VTlF3 (Pm-3m, No. 221) by r2SCAN meta-GGA -> net magnetic moment 0.00 μB/atom
Tl2MnSnSe4 (I-42m, No. 121), on the lattice of Tl2MnSnTe4 by r2SCAN meta-GGA -> net magnetic moment 0.00 μB/atom
D03 triiron silicide by LDA (VWN) -> net magnetic moment 1.21 μB/atom; vs experiment: saturation moment per atom 1.21 μB (D0_3 (AlFe3 type), 6.5 K)
Sr2RuTlO6 (Fm-3m, No. 225) by HSE12s (remark: not the ground state) -> net magnetic moment 0.30 μB/atom
LiRh2NiC (P4/mmm), on the lattice of MgRh2NiC by MS1 -> net magnetic moment 0.17 μB/atom
CaMnF6 (R-3), -4.5% uniaxial strain along [0001], other dimensions held by r2SCAN meta-GGA -> net magnetic moment 0.38 μB/atom
TiCu (Pmma, No. 51) by DFT (PBEsol) (remark: doubtful: it relaxed to a cell whose proportions differ from the given one's by over 8%) -> net magnetic moment 0.12 μB/atom
BaMnSb (P4/nmm, No. 129) by DFT-LDA (remark: not the ground state) -> net magnetic moment 1.29 μB/atom
Tl2VF6 (Fm-3m, No. 225), +0.8% uniaxial strain along [111] by optB88-vdW -> net magnetic moment 0.11 μB/atom
Fe3As2 (P-3m1, No. 164) by PBEsol+SOC -> net magnetic moment 0.17 μB/atom
Mg2VO4 (C2/m, No. 12) by optB86b-vdW+U -> net magnetic moment 0.14 μB/atom
NiRhF6 (R-3, No. 148) by DFT-LDA -> net magnetic moment 0.36 μB/atom
FeIr5 (Cmmm, No. 65), +2.4% uniaxial strain along [100] by r²SCAN+SOC -> net magnetic moment 0.00 μB/atom
WCu5 (R32), on the lattice of WPt5 by TASK -> net magnetic moment 0.46 μB/atom
TiIrCoAl (F-43m, No. 216), at 12 GPa by HSE06 hybrid DFT -> net magnetic moment 0.25 μB/atom
NiRu (Pm-3m, No. 221), on the lattice of NiMn by HSE06 hybrid DFT -> net magnetic moment 0.40 μB/atom
TaPd2Ni (P4/mmm, No. 123), -1.2% biaxial strain in the (001) plane by r2SCAN meta-GGA -> net magnetic moment 0.20 μB/atom
rutile VO2 (P42/mnm), +2% uniaxial strain along [110], other dimensions held by DFT (PBEsol) -> net magnetic moment 0.33 μB/atom
ZrVAs2 (P6_3mc, No. 186) by HSE06 hybrid DFT (remark: not the ground state) -> net magnetic moment 0.64 μB/atom
CrMn2Ni (Fm-3m, No. 225) by PBEsol+SOC (remark: doubtful) -> net magnetic moment 1.24 μB/atom
Fe7Al2 (P-3m1), at 6 GPa by r²SCAN+rVV10 -> net magnetic moment 1.86 μB/atom
Co4Al3Ge (P4/mmm, No. 123) by PBEsol+SOC -> net magnetic moment 0.15 μB/atom
BaCrNiAs2 (I-4m2, No. 119), at 8 GPa by DFT (PBEsol) -> net magnetic moment 0.36 μB/atom
Cu2MnTiS2Se2 (Fmm2, No. 42) by r²SCANh (remark: not the ground state) -> net magnetic moment 0.62 μB/atom